DFT results

compound; symmetry; case; theory; calculated band gap [eV]
CdCoO2; P-4m2; +0.5% uniaxial strain along [110]; PBEsol; 0.00
hafnium tungsten carbide (Hf4WC5); R-3m; uniaxial strain ε = +1.6% along [0001]; PBEsol; 0.00
GaCuInO4; R3m; at 7.5 GPa; LDA; 0.00
Ga8Se5S3; P3m1; +1% biaxial strain in the (0001) plane, other dimensions held; LDA; 0.75
cadmium mercury zinc sulfide (Cd2HgZnS4); P3m1; P3m1 configuration, 40% heteroatomic pairs; PBE0@PBE; 2.25
yttrium scandium tantalum oxide (YScTa2O8); P2; -; r2SCAN; 4.67
TaTi3Si3Ge; Pm; -; MS2; 0.00
SiWO5; Pm; -; rev-vdW-DF2; 2.75